Computed values

ferroselite (FeSe2) / PBE / lowest zone-centre optic mode frequency (negative when imaginary): 143.5 cm^-1